## C13H14Cl2CoN2 (No. 44)
r2SCAN+rVV10 results
effective hole mass parallel to b: 1.0 mₑ
hole mass parallel to the c-axis: 1.3 mₑ

## CsTmO2 (R-3m)
r²SCAN results
valence-band hole effective mass within the ab plane: 2.8 mₑ
hole mass parallel to the c-axis: 1.2 mₑ

## ThV2O7·2H2O (P-1)
r²SCAN results
hole effective mass at 15° from [110]: 2.8 mₑ
hole effective mass at 17° from [1−10]: 5.6 mₑ
hole effective mass at 13° from the normal to the ab plane: 7.2 mₑ

## CaMg6VO8 (No. 123)
r2SCAN+U results
valence-band hole effective mass within the ab plane: 1.9 mₑ

## C9H3F5O2 (No. 2)
r2SCAN+rVV10 results
hole mass 2° off the a-axis: 1.6 mₑ
hole effective mass at 12° from the normal to the ab plane: 6.7 mₑ
hole mass 17° off the (010) normal: 9.4 mₑ

## K4PdP2S8 (No. 2)
r2SCAN+rVV10 results
hole effective mass at 2° from the b axis: 2.5 mₑ
hole effective mass at 4 degrees from the crystallographic c direction: 3.4 mₑ
effective mass of holes at 4° to the bc-plane normal: 15 mₑ

## Ag4CdSi2S7 (No. 9)
r²SCAN results
effective hole mass parallel to b: 0.79 mₑ
hole effective mass at 5 degrees from the crystallographic c direction: 1.3 mₑ
effective mass of holes at 5° to the bc-plane normal: 12 mₑ

## BaScHO2 (No. 154)
r²SCAN results
valence-band hole effective mass within the ab plane: 2.0 mₑ
hole mass parallel to the c-axis: 1.4 mₑ

## MnFeSbO6 (No. 102)
r2SCAN+U results
valence-band hole effective mass within the ab plane: 1.6 mₑ
hole mass parallel to the c-axis: 2.0 mₑ

## CdSO4 (No. 63)
r²SCAN results
a-axis hole effective mass: 1.7 mₑ
hole mass parallel to the c-axis: 1.8 mₑ
effective hole mass parallel to b: 2.5 mₑ

## NiAu2GeO4 (No. 10)
r2SCAN+U results
effective hole mass parallel to b: 0.32 mₑ
hole effective mass at 11° from [10−1]: 0.82 mₑ
mh* along [101]: 2.5 mₑ

## Cs3NbH8 (No. 8)
r²SCAN results
effective hole mass parallel to b: 4.1 mₑ
mh* (⊥ ab plane): 6.5 mₑ
a-axis hole effective mass: 39 mₑ

## Li2CuBr3 (No. 44)
r²SCAN results
a-axis hole effective mass: 1.1 mₑ
hole mass parallel to the c-axis: 26 mₑ

## CsAgBeF4 (No. 11)
r²SCAN results
a-axis hole effective mass: 1.1 mₑ
effective hole mass parallel to b: 43 mₑ

## C12H12Cl2N4O4Pd (No. 9)
r2SCAN+rVV10 results
hole effective mass at 6 degrees from the crystallographic c direction: 41 mₑ

## Cu2U3O8(CO3)2(OH)2·4H2O (No. 2)
r2SCAN+rVV10 results
hole effective mass at 2° from [1−1−1]: 4.9 mₑ
hole effective mass at 28° from [111]: 12 mₑ

## NiCl2·2H2O (No. 12)
r2SCAN+U+rVV10 results
hole mass parallel to the c-axis: 0.52 mₑ

## ZrAs2O7 (No. 58)
r²SCAN results
hole mass parallel to the c-axis: 1.6 mₑ
effective hole mass parallel to b: 4.9 mₑ
a-axis hole effective mass: 8.5 mₑ

## PuO(CO3) (No. 194)
r²SCAN results
valence-band hole effective mass within the ab plane: 4.3 mₑ
hole mass parallel to the c-axis: 8.3 mₑ

## Li6H4O (No. 63)
r²SCAN results
a-axis hole effective mass: 0.61 mₑ

## Ba2Cu2CoO2S2 (No. 139)
r²SCAN results
valence-band hole effective mass within the ab plane: 1.0 mₑ
hole mass parallel to the c-axis: 26 mₑ

## K2CuUCl8 (P2/m)
r2SCAN+U results
effective hole mass parallel to b: 2.0 mₑ
effective mass of holes at 17° to the bc-plane normal: 30 mₑ

## Ac2ZnTiO6 (No. 99)
r²SCAN results
valence-band hole effective mass within the ab plane: 1.1 mₑ
hole mass parallel to the c-axis: 0.96 mₑ

## C19H16AuClN2 (No. 9)
r2SCAN+rVV10 results
hole mass parallel to the c-axis: 3.2 mₑ
effective hole mass parallel to b: 18 mₑ
hole effective mass along a*: 43 mₑ